ordered InP0.5As0.5 (Pca2_1) by DFT-PBEsol => Voigt–Reuss–Hill shear modulus 30.31 GPa, Hill Young's modulus E_H 77.82 GPa, polycrystalline Poisson's ratio ν (Hill average) 0.284, theoretical Vickers hardness (H_v, empirical model) 4.577 GPa, longitudinal sound velocity v_l (polycrystalline) 4.179 km s⁻¹, polycrystalline shear wave velocity 2.297 km s⁻¹
Zn3CoF8 (C2/m) by MACE-MPA-0 (machine-learned potential) => Voigt–Reuss–Hill shear modulus 38.35 GPa, Hill Young's modulus E_H 101.7 GPa, max. Γ phonon freq. (computed cell) 468.1 cm⁻¹, polycrystalline Poisson's ratio ν (Hill average) 0.326, longitudinal sound velocity v_l (polycrystalline) 5.696 km s⁻¹, polycrystalline shear wave velocity 2.894 km s⁻¹
RuCo7Ni4 (P3m1) by MACE-MPA-0 (machine-learned potential) => Voigt–Reuss–Hill shear modulus 100.0 GPa, Hill Young's modulus E_H 258.5 GPa, second-order elastic constant C11 361.0 GPa, second-order elastic constant C12 162.1 GPa, second-order elastic constant C13 107.9 GPa, second-order elastic constant C33 391.5 GPa
In2AlAs2Sb (I-4m2) by PET-OMat-S (machine-learned potential) => Voigt–Reuss–Hill shear modulus 24.29 GPa, Hill Young's modulus E_H 62.58 GPa, second-order elastic constant C11 86.16 GPa, second-order elastic constant C12 24.20 GPa, second-order elastic constant C13 38.33 GPa, second-order elastic constant C33 68.84 GPa
Cs2AuP (Cmcm) by DFT-HSE06 => Voigt–Reuss–Hill shear modulus 4.88 GPa, Hill Young's modulus E_H 13.39 GPa, polycrystalline Poisson's ratio ν (Hill average) 0.370, longitudinal sound velocity v_l (polycrystalline) 2.033 km s⁻¹, polycrystalline shear wave velocity 0.922 km s⁻¹, Θ_D (elastic) 94.02 K
Ca2SnTe3 (Immm) by DFT-PBEsol => Voigt–Reuss–Hill shear modulus 24.23 GPa, Hill Young's modulus E_H 61.07 GPa, polycrystalline Poisson's ratio ν (Hill average) 0.260, longitudinal sound velocity v_l (polycrystalline) 3.821 km s⁻¹, polycrystalline shear wave velocity 2.175 km s⁻¹, Θ_D (elastic) 228.1 K
Nb5V (C2/m) by PET-MAD-S 1.6 (machine-learned potential) => Voigt–Reuss–Hill shear modulus 13.56 GPa, Hill Young's modulus E_H 39.24 GPa, polycrystalline Poisson's ratio ν (Hill average) 0.447, longitudinal sound velocity v_l (polycrystalline) 4.149 km s⁻¹, polycrystalline shear wave velocity 1.289 km s⁻¹, Θ_D (elastic) 168.4 K
MgZrNi2Bi2 (I-42d) by DFT-PBEsol => Voigt–Reuss–Hill shear modulus 55.48 GPa, Hill Young's modulus E_H 140.2 GPa, second-order elastic constant C11 183.8 GPa, second-order elastic constant C12 59.30 GPa, second-order elastic constant C13 55.88 GPa
ZrNbVGe6 (P2) by PET-OMat-S (machine-learned potential) => Voigt–Reuss–Hill shear modulus 82.64 GPa, Hill Young's modulus E_H 204.5 GPa, max. Γ phonon freq. (computed cell) 257.2 cm⁻¹, E_mix (ref. Zr2VGe6 and Nb2VGe6, both C222) -2.574 meV atom⁻¹, polycrystalline Poisson's ratio ν (Hill average) 0.237, longitudinal sound velocity v_l (polycrystalline) 5.671 km s⁻¹
Nb6IrAu (Pm-3) by PET-OMat-S (machine-learned potential) => Voigt–Reuss–Hill shear modulus 69.06 GPa, Hill Young's modulus E_H 185.1 GPa, second-order elastic constant C11 336.9 GPa, second-order elastic constant C12 120.2 GPa, second-order elastic constant C44 50.67 GPa, max. Γ phonon freq. (computed cell) 283.6 cm⁻¹
ordered Na0.25Li0.75O (C2/m) by SevenNet-l3i5 (machine-learned potential) => Voigt–Reuss–Hill shear modulus 27.02 GPa, Hill Young's modulus E_H 68.11 GPa, max. Γ phonon freq. (computed cell) 862.6 cm⁻¹, E_mix (ref. LiO and NaO, both P63/mmc) 46.63 meV atom⁻¹, polycrystalline Poisson's ratio ν (Hill average) 0.261, longitudinal sound velocity v_l (polycrystalline) 6.182 km s⁻¹
La3Ga4 (Immm) by PET-MAD-S 1.6 (machine-learned potential) => Voigt–Reuss–Hill shear modulus 20.49 GPa, Hill Young's modulus E_H 54.69 GPa, polycrystalline Poisson's ratio ν (Hill average) 0.335, longitudinal sound velocity v_l (polycrystalline) 3.627 km s⁻¹, polycrystalline shear wave velocity 1.808 km s⁻¹, Θ_D (elastic) 203.0 K
CaNi2Ga2 (P4/nmm) by PET-OMat-S (machine-learned potential) => Voigt–Reuss–Hill shear modulus 19.02 GPa, Hill Young's modulus E_H 52.99 GPa, second-order elastic constant C11 118.4 GPa, second-order elastic constant C12 44.17 GPa, second-order elastic constant C13 83.13 GPa, second-order elastic constant C33 104.0 GPa
SrCd6Ag4 (P-6m2) by PET-OMat-S (machine-learned potential) => Voigt–Reuss–Hill shear modulus 6.33 GPa, Hill Young's modulus E_H 18.26 GPa, second-order elastic constant C11 58.76 GPa, second-order elastic constant C12 52.66 GPa, second-order elastic constant C13 44.13 GPa, second-order elastic constant C33 69.95 GPa
AgAlS2 (P3m1) by DFT-HSE06 => Voigt–Reuss–Hill shear modulus 34.55 GPa, Hill Young's modulus E_H 90.85 GPa, second-order elastic constant C11 132.8 GPa, second-order elastic constant C12 52.48 GPa, second-order elastic constant C13 46.82 GPa, second-order elastic constant C33 182.3 GPa
ordered CdS0.75Se0.25 (Pmmm) by MACE-MPA-0 (machine-learned potential) => Voigt–Reuss–Hill shear modulus 29.84 GPa, Hill Young's modulus E_H 77.97 GPa, polycrystalline Poisson's ratio ν (Hill average) 0.306, longitudinal sound velocity v_l (polycrystalline) 4.218 km s⁻¹, polycrystalline shear wave velocity 2.228 km s⁻¹, Θ_D (elastic) 266.4 K